Calculated properties

With MACE-MPA-0 (machine-learned potential), we obtain for CuLi2PS4 (I-42m, tetragonal) a G_Hill of 17.10 GPa, a Young's modulus E in the Hill approximation of 44.96 GPa, an elastic stiffness coefficient c11 of 63.80 GPa, an elastic stiffness coefficient c12 of 39.12 GPa, an elastic stiffness coefficient c13 of 27.95 GPa and an elastic stiffness coefficient c33 of 51.39 GPa.
With MGGAC, we obtain for AuSe2Sr (C2/m, monoclinic) an average electron effective mass of 0.24 m_e.
Calculations on FeMnO3 (P21/m) with PBEsol+SOC yield a total magnetic moment per atom of 1.40 μ_B/atom.
Calculations on NbPd (P4/nmm) with HSE yield a K_0 of 204 GPa.
With GGA-PBEsol, we obtain for PbS3Sn (Cmcm, orthorhombic) (remark: doubtful) an average high-frequency dielectric constant of 12.53 and a mean long-wavelength refractive index of 3.539.
With HSE, we obtain for K2TlInSb2 (Cm) (on the lattice of K2AlInSb2) a mean nearest-neighbour distance of 3.029 Å and a ⟨d⟩ from the Tl site to its 4 NNs of 2.979 Å.
With optB88-vdW, we obtain for Hf2Se6Sn (P-31m, trigonal) an atomic volume of 26.0 A^3/atom.
With MS2, we obtain for Cu2GeSe4Sr (P3_221, trigonal) an average electron effective mass of 0.10 m_e.
With B1WC, we obtain for Pt2S3Se3Ti (R3, rhombohedral) a calculated lowest direct bandgap of 1.766 eV.
With optB88-vdW, we obtain for ScTe (P63/mmc) a density of electronic states g(E) within roughly 0.2 eV on either side of the Fermi level of 0.637 states/eV per atom.
Calculations on CoNiPdV (Pmmm, orthorhombic) with HSE yield a calculated bandgap of 0.00 eV.
With TASK, we obtain for AlAs4B2Ga (Amm2, orthorhombic) a calculated bandgap of 1.23 eV.
In the lab, MnS (wurtzite, P63mc) shows an ordered moment of 5 μB (for Mn). Calculations on γ-manganese sulfide (up-up-down-down antiferromagnetic order) with BLYP yield a maximum atom-resolved spin moment of 4.558 μB and an energy relative to the ferromagnetically initialized state of -101.3 meV per Mn atom.
Calculations on CrF7Na2Ni (Imma, orthorhombic) (-1% equibiaxial strain in (001)) with GGA-PBEsol yield a total magnetic moment per atom of 0.45 μ_B/atom.
With r²SCAN, we obtain for Pt7In3 (C2/m) (+1.6% uniaxial strain along [010]) a calculated bandgap of 0.00 eV.
Calculations on AlN2Nb3 (P6_3/mmc, hexagonal) (-3% equibiaxial strain in (0001)) with r²SCAN yield a cell length a of 2.994 Å, a c of 20.00 Å, a density ρ of 7.139 g/cm3, a mean nearest-neighbour distance of 2.303 Å, a shortest Nb nearest-neighbour distance of 2.188 Å and a maximum first-shell Nb–neighbour separation r_max of 2.222 Å.
With HSE, we obtain for HgPb4S3Se2 (I4/mmm, tetragonal) a calculated lowest direct bandgap of 1.002 eV and a median photon energy of the optical transitions of 3.281 eV.
Calculations on MnPt2Ti (P4/mmm, tetragonal) with GGA-PBEsol (remark: without LO-TO splitting) yield a highest phonon wavenumber at q = 0 (without LO–TO splitting) of 246 cm⁻¹.
Calculations on PtY2 (Pnma, orthorhombic) (+1% equibiaxial strain in (100)) with r²SCAN yield a cell length a of 7.082 Å, a lattice constant b of 4.838 Å, a c of 8.909 Å, a density ρ of 8.114 g/cm3, a mean nearest-neighbour distance of 2.830 Å and a shortest Y nearest-neighbour distance of 2.819 Å.
Calculations on Al5Cu3IrPt (P4mm, tetragonal) with MACE-MPA-0 (machine-learned potential) yield a K_0 of 154 GPa.
With SevenNet-0 (machine-learned potential), we obtain for CoNiP4W2 (P-3m1, trigonal) an atomic volume of 13.5 A^3/atom.
Calculations on CoRu7W2 (P3m1, trigonal) with r²SCAN (remark: doubtful) yield an atomic volume of 13.8 A^3/atom.
Calculations on La4Au3Ga (Pmm2) with r²SCAN yield an atomic volume of 27.9 A^3/atom.
Calculations on Cr2Ge2Sc (I4/mmm, tetragonal) with r²SCAN yield an atomic volume of 16.9 A^3/atom.